DFT results

glassy Sn-In-Ga-Zn-O (cation ratio Sn:In:Ga:Zn = 37:30:20:13)
functional: r²SCAN
remark: a learned potential made the glass
static dielectric constant ε0: 14.9

glassy Si24.2B9.4La7.4O30.1N28.9
functional: r²SCAN
remark: a learned potential made the glass
static dielectric constant ε0: 9.69

glassy Si/Zn-doped SnO2 (10 cation % Si and 10 cation % Zn)
functional: r²SCAN
remark: a learned potential made the glass
static dielectric constant ε0: 14.3

glassy AsS
functional: r²SCAN
remark: a learned potential made the glass
static dielectric constant ε0: 8.52